{"formula": "CuAu-I ordered GaInAs2", "sg": "No. 115", "case": "Sn–C defect pair (Sn_In–C_As), ordered alloy, lowest-energy configuration for each charge state", "xc": "hybrid DFT (HSE06)", "remark": "not checked against measurements", "formation energy relative to the unstrained crystal at -1.5% hydrostatic volume strain, defect charge 0 [meV]": -184, "formation energy relative to the unstrained crystal at +1.5% hydrostatic volume strain, defect charge 0 [meV]": 177, "ΔE_form (-2% biaxial strain, (001) plane, q = 0) [meV]": -236, "ΔE_form (+2% biaxial strain, (001) plane, q = 0) [meV]": 226, "change in defect formation energy at -1% strain under uniaxial stress along [100] of the tetragonal cell for charge state 0, most favorable orientation [meV]": -66, "change in defect formation energy at +1% strain under uniaxial stress along [100] of the tetragonal cell for charge state 0, most favorable orientation [meV]": 47}
{"formula": "pristine molybdenum (110) substrate", "case": "C atom (bonded to O and S, and to 2 Mo of the surface) of intact adsorbed COS, adsorption density 0.89 nm⁻²", "xc": "r2SCAN on r2SCAN+rVV10 geometries", "remark": "partly dissociated, with a bond stretched by over 18%; at best metastable, as a reacted form is lower", "ground-state Bader charge of C [e]": 0.10, "Bader charge on core-ionised C, counting the hole's positive charge [e]": -0.52, "gain in QTAIM electron population of the adsorbate due to the core hole (exaggerates the charge transfer)": 1.00}
{"formula": "cubic nickel monoaluminide", "sg": "No. 221", "case": "under uniaxial strain perpendicular to (110), in-plane lattice parameters fixed", "xc": "DFT (r2SCAN)", "remark": "past the first instability in r2SCAN", "true stress at 12% tensile strain [GPa]": 25.4, "true stress at 15% tensile strain [GPa]": 28.2, "true stress at 18% tensile strain [GPa]": 29.9, "true stress at 21% tensile strain [GPa]": 30.5, "true stress at 24% tensile strain [GPa]": 30.4, "true stress at 27% tensile strain [GPa]": 29.3}
{"formula": "hexagonal La2O3", "sg": "P-3m1", "case": "N on O's site next to Si on La's site, charge -1, spin 1/2, on the O site with 4 La at a mean 2.39 Å, about C1 symmetry", "xc": "r2SCAN on HSE06 geometries", "remark": "this charge is never the stable one; the cell is far too small for this state", "total spin population on the La atoms [electrons]": 0.56, "total spin population on the N atoms [electrons]": 0.00, "total spin population on the O atoms [electrons]": 0.43, "total spin population on the Si atoms [electrons]": 0.00}